- orthorhombic (Pca2_1) Hf0.5Zr0.5O2(001) ferroelectric capacitor with N-terminated TiN(111) electrodes at zero bias, 8 cation planes thick, ordered alloy, rock-salt TiN strained to fit the film, abrupt single-domain model, polarization counted from cubic fluorite, with 1 O removed for each outermost cation at its top interface, polarized away from the top interface: PBEsol on r2SCAN+rVV10 geometries (remark: not checked against measurements; an electrode reconstructed in the reference capacitor; includes any change in the interface's reconstruction) relative formation energy ΔEf (stoichiometric interface as zero, O2 reservoir at 0 K, uncorrected) 1.16 eV per O removed
- orthorhombic (Pca2_1) Hf0.5Zr0.5O2(001) ferroelectric capacitor with O-terminated IrO2(100) electrodes at zero bias, 8 cation planes thick, ordered alloy, rutile IrO2 strained to fit the film, abrupt single-domain model, polarization counted from cubic fluorite, with 1/2 O removed for each outermost cation at its top interface, polarized away from the top interface: spin-polarized r2SCAN+rVV10 on geometries relaxed without spin (remark: not checked against measurements; the reference film became distorted at an interface; includes any change in the interface's reconstruction) relative formation energy ΔEf (stoichiometric interface as zero, O2 reservoir at 0 K, uncorrected) 2.68 eV per O removed